Within DFT (r2SCAN), a nitrogen interstitial in cobalt monosilicide (CoSi) in P213 (under 1 bar of N2, if no compound forms) (remark: not checked against measurements) is found to have a log10 of the solubility in N atoms per host atom (100 °C) of -44.1, a log10 of the solubility in N atoms per host atom (400 °C) of -26.5 and a log10 of the solubility in N atoms per host atom (800 °C) of -18.2.